formula	symmetry	case	method	remark	result	experimental value
Ag2ZnI4	Pmn21	Cd on the Zn site (CdZn), 1 in 4	r²SCAN	-	calculated widest band gap in the vicinity of the Fermi level 2.516 eV; calculated gap between the highest occupied and lowest unoccupied levels 2.516 eV	-
VMnAl2	-	thin (110)-oriented layer, about 12 Å thick, with Ga for the outermost Al	r²SCAN	doubtful	total magnetic moment per atom 0.2 μB/atom	-
Ti2IrPtCu2Al2	P-4m2	neutral missing Pt atom (VPt), 32-atom cell, from the pure elements	r2SCAN+SOC	doubtful: it includes the strain energy of another functional's geometry	energy of formation 3.5 eV	-
ordered MoSe1.5Te0.5	R3m	neutral missing Se atom (VSe) (site 1 of 3), 24-atom cell	SOGGA11	-	calculated gap between the highest occupied and lowest unoccupied levels 0.159 eV	-
SnSb3Te6	-	two-dimensional crystal	GGA-PBEsol	-	vacuum work function 4.8 eV	-
Sr5Ga2	C2/c	(001) surface, 4.0 Å film	r²SCAN	-	surface energy γ 0.5 J/m^2	-
Ti4MnSe8	F-43m	-	r²SCAN	-	lowest zone-centre optic mode frequency (negative when imaginary) -85.72 1/cm	-
Ag3GaAl2	Pmmn	(010) surface, 13.1 Å film	DFT-LDA	doubtful: it includes the strain energy of another functional's geometry	surface energy γ 1.1 J/m^2	-
Nb6Mo5Ti	Immm	-	r²SCAN	-	electronic DOS in a window of about ±0.4 eV centered on the Fermi energy 0.865 states/eV per atom	-
Sb6S3Se2Te4	Cm	-	DFT-LDA	doubtful: the gap is so narrow that the bands may be crossed or inverted	calculated minimum direct band gap 0.271 eV	-
Li4PtO4	I4/m	-	MACE-MPA-0 (machine-learned potential)	-	ΔH_f -1.6 eV atom⁻¹	-
SiTe2	P21/c	-	HSE06+D3	-	unit-cell edge length a 6.917 Å; cell parameter along the b axis 9.145 Å; c 6.686 Å; crystallographic density D_x 4.521 g cm⁻³; mean NN distance 2.507 Å; ∠(a, c) of the conventional cell 100.3 deg	SiTe2 (CdI2 type, P-3m1): density = 4.39 g/cm³ (pycnometry)